harmonic transition-state theory on RPBE//rev-vdW-DF2 predicts that the reaction AlH(CH3)2I* → AlH(CH3)I* + CH3* on Al-terminated θ-CuAl2(001) has a log10 of the rate constant of the forward reaction in s⁻¹ at 200 °C of 3.8, a log10 of the rate constant of the forward reaction in s⁻¹ at 300 °C of 5.1, a log10 of the rate constant of the forward reaction in s⁻¹ at 400 °C of 6.0 and a log10 k$_b$ (s⁻¹ per site, unit coverages) at 300 °C of 3.3.
harmonic transition-state theory on rev-vdW-DF2 predicts that the surface reaction SiH$_3$F(ads) → SiH$_2$F(ads) + H(ads) on C49-TiSi$_2$(021) with Si termination (lattice parameters a < c < b) (remark: this method missed its lab check on barriers) has a log10 of the rate constant of the forward reaction in s⁻¹ at 200 °C of 11.4, a log10 of the rate constant of the forward reaction in s⁻¹ at 300 °C of 11.6, a log10 of the rate constant of the forward reaction in s⁻¹ at 400 °C of 11.7, a log10 k$_b$ (s⁻¹ per site, unit coverages) at 300 °C of 3.9 and a log10 of the reactive sticking coefficient at 300 °C of -1.2.
harmonic transition-state theory on RPBE//rev-vdW-DF2 gives the reaction Al(CH3)Cl* → Al(CH3)* + Cl* on Cu(111) (remark: the saddle has no imaginary mode on a rigid slab) a log10 of the rate constant of the forward reaction in s⁻¹ at 200 °C of 8.5, a log10 of the rate constant of the forward reaction in s⁻¹ at 300 °C of 9.2, a log10 of the rate constant of the forward reaction in s⁻¹ at 400 °C of 9.7 and a log10 k$_b$ (s⁻¹ per site, unit coverages) at 300 °C of 12.0.
harmonic transition-state theory on optB88-vdW//rev-vdW-DF2 gives the elementary step BF(ads) + H(ads) → HF(ads) + B(ads) on Rh(211) (remark: the same calculation in rev-vdW-DF2 missed its lab check on barriers) a base-10 logarithm of the per-site forward rate constant in s⁻¹ at 200 °C and unit coverages of -7.7, a base-10 logarithm of the per-site forward rate constant in s⁻¹ at 300 °C and unit coverages of -4.0, a base-10 logarithm of the per-site forward rate constant in s⁻¹ at 400 °C and unit coverages of -1.5 and a log10 k$_b$ (s⁻¹ per site, unit coverages) at 300 °C of 8.6.
harmonic transition-state theory on r2SCAN+rVV10//rev-vdW-DF2 gives the reaction Co(CH$_2$CHCH$_2$)* → Co* + CH$_2$CHCH$_2$* on Si-terminated CoSi$_2$(111) (remark: the same calculation in rev-vdW-DF2 missed its lab check on barriers) a log10 of the rate constant of the forward reaction in s⁻¹ at 200 °C of 4.8, a log10 of the rate constant of the forward reaction in s⁻¹ at 300 °C of 6.2, a log10 of the rate constant of the forward reaction in s⁻¹ at 400 °C of 7.2 and a log10 k$_b$ (s⁻¹ per site, unit coverages) at 300 °C of 8.3.
harmonic transition-state theory on RPBE//rev-vdW-DF2 gives MoCl$_4$* + SiCl$_3$* → MoCl$_3$* + SiCl$_4$* on tetragonal MoSi$_2$(112) (Si termination) (remark: the surface itself rearranges; only an estimate, as no saddle converged) a base-10 logarithm of the per-site forward rate constant in s⁻¹ at 200 °C and unit coverages of -5.2, a base-10 logarithm of the per-site forward rate constant in s⁻¹ at 300 °C and unit coverages of -2.2, a base-10 logarithm of the per-site forward rate constant in s⁻¹ at 400 °C and unit coverages of 0.0 and a log10 k$_b$ (s⁻¹ per site, unit coverages) at 300 °C of -10.2.
harmonic transition-state theory on rev-vdW-DF2 predicts that the reaction Ti(N(CH3)2)2(C2H5)Cl* + H* → Ti(N(CH3)2)2Cl* + C2H6* on Al-terminated Al3Ti(110) (remark: this method missed its lab check on barriers) has a base-10 logarithm of the per-site forward rate constant in s⁻¹ at 200 °C and unit coverages of 7.5, a base-10 logarithm of the per-site forward rate constant in s⁻¹ at 300 °C and unit coverages of 8.6, a base-10 logarithm of the per-site forward rate constant in s⁻¹ at 400 °C and unit coverages of 9.4 and a log10 k$_b$ (s⁻¹ per site, unit coverages) at 300 °C of -1.3.
harmonic transition-state theory on r2SCAN+rVV10//rev-vdW-DF2 predicts that the breakup of surface-bound TaNCl$_4$ into surface-bound TaCl$_4$ and N fragments on (10$\bar{1}$1)-oriented, N-terminated epsilon-phase TaN (remark: the same calculation in rev-vdW-DF2 missed its lab check on barriers; the barrier may be far too high, as the path may not begin at the reactant's lowest pose; only an estimate, as no saddle converged) has a log10 of the rate constant of the forward reaction in s⁻¹ at 200 °C of 5.7, a log10 of the rate constant of the forward reaction in s⁻¹ at 300 °C of 6.7, a log10 of the rate constant of the forward reaction in s⁻¹ at 400 °C of 7.4 and a log10 k$_b$ (s⁻¹ per site, unit coverages) at 300 °C of -1.5.
harmonic transition-state theory on optB88-vdW//rev-vdW-DF2 gives scission of CH$_2$CHCH$_2$* into CH$_2$CHCH* and H* on the (011) face of PtSi terminated by Si (axes b < a < c) (remark: the same calculation in rev-vdW-DF2 missed its lab check on barriers) a log10 of the rate constant of the forward reaction in s⁻¹ at 200 °C of 3.1, a log10 of the rate constant of the forward reaction in s⁻¹ at 300 °C of 4.9, a log10 of the rate constant of the forward reaction in s⁻¹ at 400 °C of 6.1 and a log10 k$_b$ (s⁻¹ per site, unit coverages) at 300 °C of -0.3.
harmonic transition-state theory on r2SCAN+rVV10//rev-vdW-DF2 predicts that the reaction tmeda* → CH3N(CH3)CH2CHN(CH3)CH3* + H* on Al/Co-terminated CoAl(110) (tmeda: tetramethylethylenediamine) (remark: the same calculation in rev-vdW-DF2 missed its lab check on barriers; the barrier may be too low, as DFT didn't follow the whole path; the slab's lower magnetic state isn't used) has a log10 of the rate constant of the forward reaction in s⁻¹ at 200 °C of 11.0, a log10 of the rate constant of the forward reaction in s⁻¹ at 300 °C of 11.4, a log10 of the rate constant of the forward reaction in s⁻¹ at 400 °C of 11.7, a log10 k$_b$ (s⁻¹ per site, unit coverages) at 300 °C of 3.3 and a log10 of the reactive sticking coefficient at 300 °C of 0.0.
harmonic transition-state theory on rev-vdW-DF2 gives SiH$_3$N(CH$_3$)$_2$(ad) → SiH$_2$N(CH$_3$)$_2$(ad) + H(ad) on Ni/Si-terminated NiSi(111) precovered with 2.6 × 10¹⁴ Si atoms/cm² (cell cross-section 1.16 nm^2) (remark: this method missed its lab check on clean surfaces' barriers; the saddle is mainly another motion than the bond's breaking; may be too fast, as any rise to the separated fragments isn't counted) a log10 of the rate constant of the forward reaction in s⁻¹ at 200 °C of 8.4, a log10 of the rate constant of the forward reaction in s⁻¹ at 300 °C of 9.1, a log10 of the rate constant of the forward reaction in s⁻¹ at 400 °C of 9.6 and a log10 of the reactive sticking coefficient at 300 °C of -1.6.
harmonic transition-state theory on rev-vdW-DF2 predicts that C$_2$H$_2$* → 2 CH* on Si-terminated TaSi$_2$(10$\bar{1}$2) (remark: this method missed its lab check on barriers) has a log10 of the rate constant of the forward reaction in s⁻¹ at 200 °C of 5.8, a log10 of the rate constant of the forward reaction in s⁻¹ at 300 °C of 7.1, a log10 of the rate constant of the forward reaction in s⁻¹ at 400 °C of 8.1, a log10 k$_b$ (s⁻¹ per site, unit coverages) at 300 °C of 2.9 and a log10 of the reactive sticking coefficient at 300 °C of 0.0.
harmonic transition-state theory on RPBE//rev-vdW-DF2 gives the reaction Ni(CH2CHCH2)* → Ni(CH2CCH2)* + H* on Ni-terminated δ-Ni2Si(100) (axes b < a < c) (remark: the barrier may be too low, as DFT didn't follow the whole path) a log10 of the rate constant of the forward reaction in s⁻¹ at 200 °C of 3.2, a log10 of the rate constant of the forward reaction in s⁻¹ at 300 °C of 5.0, a log10 of the rate constant of the forward reaction in s⁻¹ at 400 °C of 6.3 and a log10 k$_b$ (s⁻¹ per site, unit coverages) at 300 °C of 9.8.
harmonic transition-state theory on RPBE//rev-vdW-DF2 gives the reaction Ir(MeCp)* + O* → Ir(cyclo[C(CH2)CHCHCHCH])* + OH* on Ir(211) a base-10 logarithm of the per-site forward rate constant in s⁻¹ at 200 °C and unit coverages of 1.4, a base-10 logarithm of the per-site forward rate constant in s⁻¹ at 300 °C and unit coverages of 3.3, a base-10 logarithm of the per-site forward rate constant in s⁻¹ at 400 °C and unit coverages of 4.7 and a log10 k$_b$ (s⁻¹ per site, unit coverages) at 300 °C of 2.0.
harmonic transition-state theory on rev-vdW-DF2 predicts that the dissociation of SiHOCH(CH$_2$N(CH$_3$)$_2$)(CH$_3$)* into SiOCH(CH$_2$N(CH$_3$)$_2$)(CH$_3$)* and H* on Si-terminated NiSi$_2$(111) (remark: this method missed its lab check on barriers) has a log10 of the rate constant of the forward reaction in s⁻¹ at 200 °C of 11.1, a log10 of the rate constant of the forward reaction in s⁻¹ at 300 °C of 11.4, a log10 of the rate constant of the forward reaction in s⁻¹ at 400 °C of 11.7 and a log10 k$_b$ (s⁻¹ per site, unit coverages) at 300 °C of 10.3.
harmonic transition-state theory on r2SCAN+rVV10//rev-vdW-DF2 predicts that the dissociation of Al(CH$_3$CH(CH$_2$)CH$_3$)Cl* into Al(CH$_3$CH(CH$_2$)CH$_3$)* and Cl* on Al/Ni-terminated NiAl(110) (remark: the same calculation in rev-vdW-DF2 missed its lab check on barriers; no saddle was found on the path) has a log10 of the rate constant of the forward reaction in s⁻¹ at 200 °C of 9.5, a log10 of the rate constant of the forward reaction in s⁻¹ at 300 °C of 10.2, a log10 of the rate constant of the forward reaction in s⁻¹ at 400 °C of 10.7 and a log10 k$_b$ (s⁻¹ per site, unit coverages) at 300 °C of 13.1.
harmonic transition-state theory on r2SCAN+rVV10//rev-vdW-DF2 gives the reaction cyclo[C(CH(CH3)2)CHCHC(CH3)(O)CHCH]* → cymene* + O* on Ru(10-11) (cymene: p-cymene) (remark: the same calculation in rev-vdW-DF2 missed its lab check on barriers) a log10 of the rate constant of the forward reaction in s⁻¹ at 200 °C of 8.3, a log10 of the rate constant of the forward reaction in s⁻¹ at 300 °C of 9.2, a log10 of the rate constant of the forward reaction in s⁻¹ at 400 °C of 9.8 and a log10 k$_b$ (s⁻¹ per site, unit coverages) at 300 °C of -2.4.
harmonic transition-state theory on optB88-vdW//rev-vdW-DF2 gives *MoO$_2$F$_2$ → *MoOF$_2$ + *O over Mo(111) (remark: the same calculation in rev-vdW-DF2 missed its lab check on barriers) a log10 of the rate constant of the forward reaction in s⁻¹ at 200 °C of 6.0, a log10 of the rate constant of the forward reaction in s⁻¹ at 300 °C of 7.2, a log10 of the rate constant of the forward reaction in s⁻¹ at 400 °C of 8.1, a log10 k$_b$ (s⁻¹ per site, unit coverages) at 300 °C of 6.6 and a log10 of the reactive sticking coefficient at 300 °C of 0.0.
harmonic transition-state theory on RPBE//rev-vdW-DF2 predicts that COH(a) → OH(a) + C(a), Mo$_3$Si(110), Si termination has a log10 of the rate constant of the forward reaction in s⁻¹ at 200 °C of 2.4, a log10 of the rate constant of the forward reaction in s⁻¹ at 300 °C of 4.2, a log10 of the rate constant of the forward reaction in s⁻¹ at 400 °C of 5.4 and a log10 k$_b$ (s⁻¹ per site, unit coverages) at 300 °C of 0.2.
harmonic transition-state theory on optB88-vdW//rev-vdW-DF2 gives the Mo(NH)F$_6$(ad) → Mo(HF)NF$_5$(ad) step on the Mo/N termination of β-Mo$_2$N(001) (remark: the same calculation in rev-vdW-DF2 missed its lab check on barriers; a reactant or product has no intact minimum; further bonds break past the saddle) a log10 of the rate constant of the forward reaction in s⁻¹ at 200 °C of 4.8, a log10 of the rate constant of the forward reaction in s⁻¹ at 300 °C of 6.2 and a log10 of the rate constant of the forward reaction in s⁻¹ at 400 °C of 7.2.
harmonic transition-state theory on rev-vdW-DF2 predicts that decomposition of adsorbed CCN to adsorbed CN and adsorbed atomic carbon on Al/Ir-terminated IrAl(110) (remark: this method missed its lab check on barriers; the surface itself rearranges) has a log10 of the rate constant of the forward reaction in s⁻¹ at 200 °C of -0.7, a log10 of the rate constant of the forward reaction in s⁻¹ at 300 °C of 1.7, a log10 of the rate constant of the forward reaction in s⁻¹ at 400 °C of 3.3 and a log10 k$_b$ (s⁻¹ per site, unit coverages) at 300 °C of 2.3.
harmonic transition-state theory on rev-vdW-DF2 gives the reaction SiF2I* → SiFI* + F* on Si-terminated MnP-type RhSi(011) (axes b < a < c) (remark: this method missed its lab check on barriers) a log10 of the rate constant of the forward reaction in s⁻¹ at 200 °C of 10.0, a log10 of the rate constant of the forward reaction in s⁻¹ at 300 °C of 10.4, a log10 of the rate constant of the forward reaction in s⁻¹ at 400 °C of 10.7 and a log10 k$_b$ (s⁻¹ per site, unit coverages) at 300 °C of 7.0.
harmonic transition-state theory on optB88-vdW//rev-vdW-DF2 gives the reaction CH3CH* + O* → CH2CH* + OH* on W(110) (remark: the same calculation in rev-vdW-DF2 missed its lab check on barriers) a base-10 logarithm of the per-site forward rate constant in s⁻¹ at 200 °C and unit coverages of -1.3, a base-10 logarithm of the per-site forward rate constant in s⁻¹ at 300 °C and unit coverages of 1.2, a base-10 logarithm of the per-site forward rate constant in s⁻¹ at 400 °C and unit coverages of 3.0 and a log10 k$_b$ (s⁻¹ per site, unit coverages) at 300 °C of 5.6.
harmonic transition-state theory on rev-vdW-DF2 predicts that the surface reaction Hf(NH)I3(ads) → Hf(HI)NI2(ads) on HfN(100) with Hf/N termination (remark: this method missed its lab check on barriers; the program warned about an electronic state) has a log10 of the rate constant of the forward reaction in s⁻¹ at 200 °C of -19.9, a log10 of the rate constant of the forward reaction in s⁻¹ at 300 °C of -14.0, a log10 of the rate constant of the forward reaction in s⁻¹ at 400 °C of -9.9 and a log10 k$_b$(300 °C) in s⁻¹, backward reaction of 11.2.
harmonic transition-state theory on r2SCAN+rVV10//rev-vdW-DF2 gives *CH$_3$O → *HCHO + *H on NbSi$_2$(10$\bar{1}$2) (Si-terminated) (remark: the same calculation in rev-vdW-DF2 missed its lab check on barriers) a log10 of the rate constant of the forward reaction in s⁻¹ at 200 °C of -2.2, a log10 of the rate constant of the forward reaction in s⁻¹ at 300 °C of 0.3 and a log10 of the rate constant of the forward reaction in s⁻¹ at 400 °C of 2.1.
harmonic transition-state theory on r2SCAN+rVV10//rev-vdW-DF2 predicts that the reaction Al(CH3)2Cl* + RuF5* → Al(CH3)2ClF* + RuF4* on Al-terminated RuAl(100) (remark: the same calculation in rev-vdW-DF2 missed its lab check on barriers) has a base-10 logarithm of the per-site forward rate constant in s⁻¹ at 200 °C and unit coverages of 8.0, a base-10 logarithm of the per-site forward rate constant in s⁻¹ at 300 °C and unit coverages of 9.0, a base-10 logarithm of the per-site forward rate constant in s⁻¹ at 400 °C and unit coverages of 9.6 and a log10 k$_b$ (s⁻¹ per site, unit coverages) at 300 °C of -10.7.
harmonic transition-state theory on optB88-vdW//rev-vdW-DF2 gives the reaction Ti(CH3CH(CH2)CH3)Br3* → Ti(CH3C(CH2)CH3)Br3* + H* on Al-terminated γ-TiAl(110) (remark: the same calculation in rev-vdW-DF2 missed its lab check on barriers; further bonds break past the saddle) a log10 of the rate constant of the forward reaction in s⁻¹ at 200 °C of 5.4, a log10 of the rate constant of the forward reaction in s⁻¹ at 300 °C of 6.7, a log10 of the rate constant of the forward reaction in s⁻¹ at 400 °C of 7.7 and a log10 k$_b$ (s⁻¹ per site, unit coverages) at 300 °C of 7.5.
harmonic transition-state theory on r2SCAN+rVV10//rev-vdW-DF2 predicts that the reaction Co(iPr-amd)2* + O* → Co(iPr-amd)* + CH3CH(CH3)NC(CH3)(O)NCH(CH3)CH3* on Co(0001) (iPr-amd: N,N'-diisopropylacetamidinate) (remark: the same calculation in rev-vdW-DF2 missed its lab check on barriers; its magnetic state may differ from rev-vdW-DF2's; the barrier may be far too high, as the path may not begin at the reactant's lowest pose; only an estimate, as no saddle converged) has a base-10 logarithm of the per-site forward rate constant in s⁻¹ at 200 °C and unit coverages of -19.2, a base-10 logarithm of the per-site forward rate constant in s⁻¹ at 300 °C and unit coverages of -13.9, a base-10 logarithm of the per-site forward rate constant in s⁻¹ at 400 °C and unit coverages of -10.3 and a log10 k$_b$ (s⁻¹ per site, unit coverages) at 300 °C of -10.6.
harmonic transition-state theory on rev-vdW-DF2 gives the reaction CH2NCH* → CH2N* + CH* on Ru/Si-terminated CsCl-type RuSi(110) (remark: this method missed its lab check on barriers) a log10 of the rate constant of the forward reaction in s⁻¹ at 200 °C of 2.7, a log10 of the rate constant of the forward reaction in s⁻¹ at 300 °C of 4.4, a log10 of the rate constant of the forward reaction in s⁻¹ at 400 °C of 5.6 and a log10 k$_b$ (s⁻¹ per site, unit coverages) at 300 °C of 0.1.
harmonic transition-state theory on rev-vdW-DF2 predicts that the reaction W(OH)* → W* + OH* on Si-terminated tetragonal WSi$_2$(112) (remark: this method missed its lab check on barriers) has a log10 of the rate constant of the forward reaction in s⁻¹ at 200 °C of -6.6, a log10 of the rate constant of the forward reaction in s⁻¹ at 300 °C of -3.3, a log10 of the rate constant of the forward reaction in s⁻¹ at 400 °C of -0.9 and a log10 k$_b$ (s⁻¹ per site, unit coverages) at 300 °C of 2.7.
harmonic transition-state theory on rev-vdW-DF2 predicts that the elementary step CNC(CH3)(O)NC* + * → CH3C(O)NC* + CN* on Ni(111) (remark: this method missed its lab check on barriers) has a log10 of the rate constant of the forward reaction in s⁻¹ at 200 °C of 12.8, a log10 of the rate constant of the forward reaction in s⁻¹ at 300 °C of 12.9, a log10 of the rate constant of the forward reaction in s⁻¹ at 400 °C of 12.9 and a log10 k$_b$ (s⁻¹ per site, unit coverages) at 300 °C of 5.2.
harmonic transition-state theory on optB88-vdW//rev-vdW-DF2 gives the reaction SiFI3* → SiI3* + F* on Si-terminated IrSi(011) (axes b < a < c) (remark: the same calculation in rev-vdW-DF2 missed its lab check on barriers; the path may rise further; only an estimate, as no saddle converged) a log10 of the rate constant of the forward reaction in s⁻¹ at 200 °C of 11.0, a log10 of the rate constant of the forward reaction in s⁻¹ at 300 °C of 11.3, a log10 of the rate constant of the forward reaction in s⁻¹ at 400 °C of 11.6, a log10 k$_b$ (s⁻¹ per site, unit coverages) at 300 °C of -2.9 and a log10 of the reactive sticking coefficient at 300 °C of 0.0.